Computed values

Crystal; Functional; Smallest cross-interface atomic separation [Å]; Interface dipole potential step ΔV [eV]
Pt(100)/BiCuS₂(001) interface, coincidence cell 2; r²SCAN+rVV10; 2.27; 0.448